r2SCAN+rVV10 predicts that Cl6In8S5Se (space group P31m, no. 157) has a shear modulus G of 14 GPa and an elastic modulus of 35 GPa.
DFT-r2SCAN predicts that C3Re4W (space group P63/mmc, no. 194) has a shear modulus G of 280 GPa and an elastic modulus of 685 GPa.
DFT-r2SCAN predicts that LiY2CuSe4 (space group Pmc21) has a shear modulus G of 26 GPa and an elastic modulus of 69 GPa.
DFT-r2SCAN predicts that B8Er5Rh2 (space group P-3m1, no. 164) has a shear modulus G of 97 GPa and an elastic modulus of 241 GPa.
DFT-r2SCAN predicts that PtSnGe (space group R-3m) has a shear modulus G of 19 GPa and an elastic modulus of 53 GPa.
r2SCAN+rVV10 gives GaAsO4 (gallium arsenate) (space group Pnma, no. 62) a shear modulus G of 61 GPa and an elastic modulus of 154 GPa.
DFT-r2SCAN gives Sc2WAl3 (space group R-3m) a shear modulus G of 83 GPa and an elastic modulus of 201 GPa.
r2SCAN+rVV10 predicts that AsCeNZn (space group P4/nmm, no. 129) has a shear modulus G of 46 GPa and an elastic modulus of 117 GPa.
DFT-PBEsol gives Ni3Sn-type LaAl3 (space group P63/mmc) a shear modulus G of 41 GPa and an elastic modulus of 102 GPa.
DFT-r2SCAN predicts that Li17MnO36Ta17Ti (space group Cm, no. 8) has a shear modulus G of 111 GPa and an elastic modulus of 276 GPa.
DFT-r2SCAN gives Cu6O8Y (space group Fm-3m, no. 225) a shear modulus G of 45 GPa and an elastic modulus of 123 GPa.
r2SCAN+rVV10 gives Al12K3N10O4 (space group P-42m, no. 111) a shear modulus G of 22 GPa and an elastic modulus of 51 GPa.
DFT-r2SCAN predicts that TaW4 (space group R-3m, no. 166) has a shear modulus G of 137 GPa and an elastic modulus of 356 GPa. Measurements on Ta0.2W0.8 (alloy, Im-3m) find a Young's modulus of 321 GPa (polycrystal, powder metallurgy, read from smoothed curve).
DFT-r2SCAN predicts that KSiSrTe3 (space group Cmcm, no. 63) has a shear modulus G of 10 GPa and an elastic modulus of 25 GPa.
DFT-r2SCAN gives SrIr2 (space group P63/mmc) a shear modulus G of 65 GPa and an elastic modulus of 171 GPa.
r2SCAN+rVV10 gives Cs2CuP2Sc (space group P-4m2, no. 115) a shear modulus G of 20 GPa and an elastic modulus of 48 GPa.
DFT-PBEsol predicts that ScSiY (space group I4/mmm, no. 139) has a shear modulus G of 51 GPa and an elastic modulus of 125 GPa.
r2SCAN+rVV10 predicts that Hf6K2P3Te6 (space group P-31m, no. 162) has a shear modulus G of 28 GPa and an elastic modulus of 72 GPa.
DFT-r2SCAN gives Al2CS (space group C222) a shear modulus G of 75 GPa and an elastic modulus of 186 GPa.
DFT-r2SCAN gives Fe6GeTe3 (space group P63/m) a shear modulus G of 16 GPa and an elastic modulus of 44 GPa.
DFT-r2SCAN predicts that CaCu5-type SrCu5 (space group P6/mmm) has a shear modulus G of 35 GPa and an elastic modulus of 93 GPa.
DFT-r2SCAN gives SrMgGe (space group P4/nmm) a shear modulus G of 34 GPa and an elastic modulus of 80 GPa.
DFT-r2SCAN gives Li2N5Ti4 (space group P-3m1, no. 164) a shear modulus G of 157 GPa and an elastic modulus of 370 GPa.
DFT-r2SCAN gives I3KP2Sr4 (space group Immm, no. 71) a shear modulus G of 15 GPa and an elastic modulus of 38 GPa.